Computed values

MoMnIrSi [F-43m, No. 216]; PBEsol; density of states within about 0.2 eV of the Fermi level 0.316 states/eV per atom; mean Fermi velocity 3.543 10⁵ m/s; spin polarisation near the Fermi level 29.10 %; shear modulus (Hill average) 114.3 GPa; Young's modulus (Hill average) 300.1 GPa; elastic constant C11 393.0 GPa
Co2AuTe4 [I41/amd], Br substituting for Te, 1 in 16; r2SCAN+SOC (remark: doubtful: it includes the strain energy of another functional's geometry); substitution energy 0.2 eV
AcAt<sub>3</sub> [P6<sub>3</sub>/m, No. 176]; HSE06; energy of formation -2.0 eV per atom
Cd8Hg2Te3SSe6 [Pm]; PBEsol (remark: doubtful: the k-mesh, or the interpolation on it, may be too coarse); lattice constant a 7.575 Å; lattice constant b 4.389 Å
V2NiAu [P4/mmm], neutral Ni vacancy, 32-atom cell; vdW-DF-C09; density of states within about 0.4 eV of the Fermi level 1.082 states/eV per atom
K<sub>3</sub>OBr (100) surface [P4/mbm, No. 127], 14.5 Å slab; r2SCAN+D3(BJ)-ATM; electron affinity 0.6 eV
Hf<sub>4</sub>ZnInN<sub>2</sub> [P-6m2, No. 187], Al incorporated on the Zn sublattice (AlZn), substituted fraction x = 1/4; HSE06; substitution energy -0.4 eV
Ta<sub>2</sub>VO<sub>6</sub> [P4<sub>2</sub>/mnm, No. 136], Re incorporated on the Ta sublattice (Re<sub>Ta</sub>), substituted fraction x = 1/8; PBEsol (remark: not the ground state; doubtful: the run may have ended in a false, metastable or unconverged electronic or spin state); substitution energy 4.0 eV
Nb3W4Mo4, (100) film, about 14 Å thick (on the ordered crystal's own axes); LDA; density of states within about 0.2 eV of the Fermi level 0.618 states/eV per atom
La<sub>2</sub>Ir<sub>4</sub>GeAs<sub>3</sub> [P-4m2, No. 115]; HSE06; density of states within about 0.4 eV of the Fermi level 0.355 states/eV per atom
MgAuIn [P-62m], neutral In vacancy, 27-atom cell; PBEsol; density of states within about 0.4 eV of the Fermi level 0.320 states/eV per atom
Ta2NbWRu2 [Cmmm], (100) surface, 4.4 Å film; WC; work function 4.1 eV
Zr<sub>4</sub>Bi<sub>3</sub> [I-43d, No. 220], neutral Zr self-interstitial (Zr<sub>i</sub>), Zr-rich limit, 28-atom supercell; rMS-RPBEl (remark: doubtful: it includes the strain energy of another functional's geometry); defect formation energy 2.5 eV
Ca<sub>2</sub>PtPd (110) surface [Fm-3m, No. 225], 4.9 Å slab; HSE06; density of states within about 0.2 eV of the Fermi level 0.360 states/eV per atom
Sb<sub>4</sub>S<sub>2</sub>SeTe<sub>3</sub> [Cm, No. 8], two-dimensional (2D) nanosheet, 1L; sX-LDA; calculated smallest direct gap 1.154 eV; hole mass (harmonic mean over directions) 0.658 m_e
CuFeCoSn<sub>2</sub> [Pmma, No. 51]; PBEsol; volume 15 Å³ per atom